Formula & Space group & Case & Functional & Remark & Electron effective mass [electron masses] & expt. \\
\hline
Be$_2$Si$_2$P$_3$As & Pm, No. 6 & P1 order with 50% unlike pairs & MGGAC & - & 0.29 & - \\
BaRhO6I & P312 & - & TASK & - & 1.38 & - \\
trigonal selenium & P3$_1$21, No. 152 & +3% uniaxial strain along [11-20] & rev-vdW-DF2 & - & 0.12 & - \\
cadmium metasilicate (CdSiO$_3$) & Pmma, No. 51 & - & rev-vdW-DF2 & - & 0.37 & - \\
Mg4SeSTe2 & Aem2 & - & WC & - & 0.18 & - \\
Ba3Be3As2PH3 & R3 & - & DFT (PBEsol) & - & 1.36 & - \\
Ca$_5$B$_3$O$_9$F & Cm, No. 8 & +6.75% shear strain between [100] and [010] & DFT (PBEsol) & - & 0.56 & - \\
C6H4N2O4 & P21/c & at 1.5 GPa & SCAN+rVV10 & - & 2.37 & - \\
Zn$_4$ScAlO$_7$ & P6$_3$/mmc, No. 194 & - & DFT (r2SCAN) & - & 0.32 & - \\
Sc$_2$LiAgTe$_4$ & Ima2, No. 46 & - & DFT (r2SCAN) & doubtful & 0.63 & - \\
CH3Br & Cmc21 & - & rVV10 & - & 0.78 & - \\
NiAs-type barium oxide & - & -2% biaxial strain in the (10-10) plane & DFT (r2SCAN) & doubtful & 0.57 & unstrained BaO (phase not stated): electron mass 0.86 m_e (500 to 700 K, polaron, Hall mobility) \\
SrAg$_2$GeS$_4$ & Pmn2$_1$, No. 31 & - & SCAN & - & 0.23 & - \\
C16H15 & P-1 & - & DFT (LDA) & doubtful & 1.89 & - \\
carbonyl sulfide (COS) & R3m, No. 160 & at 3 GPa & rVV10 & - & 1.29 & - \\
C3Cl6 & P-1 & - & rVV10 & - & 2.02 & - \\